Calculated properties

Calculations on L12 ScPd3 in Pm-3m ((111) top surface, current along [10-1], single crystal with fully diffuse surfaces) with r2SCAN + a Boltzmann size-effect model (remark: not checked against measurements; its bulk resistivity comes from a calculation that missed its lab check) yield a resistivity of a 5 nm wide square wire at 295 K of 42.3 μΩ·cm, a resistivity of a 10 nm wide square wire at 295 K of 27.5 μΩ·cm and a resistivity of a 20 nm wide square wire at 295 K of 19.5 μΩ·cm.
With r2SCAN + a Boltzmann size-effect model, we obtain for cubic LiIrAl₂ in Fm3̄m ((110) top surface, current in that plane and perpendicular to [1-10], single crystal with fully diffuse surfaces) (remark: not checked against measurements; its bulk resistivity comes from a calculation that missed its lab check) a resistivity of a 5 nm wide square wire at 295 K of 29.3 μΩ·cm, a resistivity of a 10 nm wide square wire at 295 K of 19.5 μΩ·cm and a resistivity of a 20 nm wide square wire at 295 K of 14.5 μΩ·cm.
Calculations on Nb2AlC MAX phase in P63/mmc ((0001) top surface, current along [11-20], single crystal with fully diffuse surfaces) with r2SCAN + a Boltzmann size-effect model (remark: not checked against measurements; its bulk resistivity comes from a calculation that missed its lab check) yield a resistivity of a 5 nm wide square wire at 295 K of 25.5 μΩ·cm, a resistivity of a 10 nm wide square wire at 295 K of 18.7 μΩ·cm and a resistivity of a 20 nm wide square wire at 295 K of 15.2 μΩ·cm.
With r2SCAN + a Boltzmann size-effect model, we obtain for cubic CuBe₂ in Fd3̄m ((110) top surface, current in that plane and perpendicular to [1-10], single crystal with fully diffuse surfaces) (remark: not checked against measurements; its bulk resistivity comes from a calculation that missed its lab check) a resistivity of a 5 nm wide square wire at 295 K of 33.1 μΩ·cm, a resistivity of a 10 nm wide square wire at 295 K of 19.1 μΩ·cm and a resistivity of a 20 nm wide square wire at 295 K of 11.9 μΩ·cm.
Calculations on tetragonal Mg₂Rh in I4/mmm ((110) top surface, current in that plane and perpendicular to [1-10], single crystal with fully diffuse surfaces) with r2SCAN + a Boltzmann size-effect model (remark: not checked against measurements; its bulk resistivity comes from a calculation that missed its lab check) yield a resistivity of a 5 nm wide square wire at 295 K of 24.4 μΩ·cm, a resistivity of a 10 nm wide square wire at 295 K of 14.3 μΩ·cm and a resistivity of a 20 nm wide square wire at 295 K of 9.23 μΩ·cm.
With PBEsol + a Boltzmann size-effect model, we obtain for CsCl-type LiPb ((110) top surface, current in that plane and perpendicular to [001], single crystal with fully diffuse surfaces) (remark: not checked against measurements; its bulk resistivity comes from a calculation that missed its lab check; the phonons aren't converged; the lattice has imaginary phonons at 295 K in one or more functionals) a resistivity of a 5 nm wide square wire at 295 K of 32.6 μΩ·cm, a resistivity of a 10 nm wide square wire at 295 K of 21.9 μΩ·cm and a resistivity of a 20 nm wide square wire at 295 K of 16.9 μΩ·cm.
Calculations on hexagonal LaCu₂ in P6/mmm (averaged over orientations, single crystal with fully diffuse surfaces) with r2SCAN + a Boltzmann size-effect model (remark: not checked against measurements; its bulk resistivity comes from a calculation that missed its lab check) yield a resistivity of a 5 nm wide square wire at 295 K of 43.7 μΩ·cm, a resistivity of a 10 nm wide square wire at 295 K of 31.5 μΩ·cm, a resistivity of a 20 nm wide square wire at 295 K of 25.5 μΩ·cm and a resistivity of a 50 nm wide square wire at 295 K of 22.1 μΩ·cm.
Calculations on Heusler LiIrGa₂ ((111) top surface, current along [10-1], single crystal with fully diffuse surfaces) with r2SCAN + a Boltzmann size-effect model (remark: not checked against measurements; its bulk resistivity comes from a calculation that missed its lab check) yield a resistivity of a 5 nm wide square wire at 295 K of 33.9 μΩ·cm, a resistivity of a 10 nm wide square wire at 295 K of 25.5 μΩ·cm and a resistivity of a 20 nm wide square wire at 295 K of 21.3 μΩ·cm.